## skutterudite-type FeAs3, double counting: fixed, bands: r2scan, kelvin: 600
r2SCAN+DMFT at 600 K with a fixed double counting results
magnetic ions' share of the states at the poorer edge of the gap by DMFT, taken as 0 if there is no gap or a wide band sets it: 0.00 %

## Co2 Mg1 Y1 [No. 51], double counting: fixed, bands: pbesol, kelvin: 600
PBEsol+DMFT at 600 K with a fixed double counting results
magnetic ions' share of the states at the poorer edge of the gap by DMFT, taken as 0 if there is no gap or a wide band sets it: 0.00 %

## MnP2 (manganese diphosphide) [No. 58], double counting: fixed, bands: r2scan, kelvin: 600
r2SCAN+DMFT at 600 K with a fixed double counting results
magnetic ions' share of the states at the poorer edge of the gap by DMFT, taken as 0 if there is no gap or a wide band sets it: 0.00 %

## Sc8MnRh7 [Pm-3m], double counting: fixed, bands: r2scan, kelvin: 600
r2SCAN+DMFT at 600 K with a fixed double counting results
magnetic ions' share of the states at the poorer edge of the gap by DMFT, taken as 0 if there is no gap or a wide band sets it: 0.00 %

## Be2 Mn1 Nb1 [No. 166], j: 0.38, double counting: fixed, bands: r2scan, kelvin: 600
r2SCAN+DMFT at 600 K with J = 0.38 eV and a fixed double counting results
magnetic ions' share of the states at the poorer edge of the gap by DMFT, taken as 0 if there is no gap or a wide band sets it: 0.00 %

## Mn5Si3C [P63/mcm], double counting: fixed, bands: r2scan, kelvin: 600
r2SCAN+DMFT at 600 K with a fixed double counting results
magnetic ions' share of the states at the poorer edge of the gap by DMFT, taken as 0 if there is no gap or a wide band sets it: 0.00 %

## Co5 Cu4 Se8 [No. 123], double counting: fixed, bands: pbesol, kelvin: 600
PBEsol+DMFT at 600 K with a fixed double counting results
magnetic ions' share of the states at the poorer edge of the gap by DMFT, taken as 0 if there is no gap or a wide band sets it: 0.00 %

## AgCuO2 [C2/m], double counting: following, bands: r2scan, kelvin: 600
r2SCAN+DMFT at 600 K results
magnetic ions' share of the states at the poorer edge of the gap by DMFT, taken as 0 if there is no gap or a wide band sets it: 0.00 %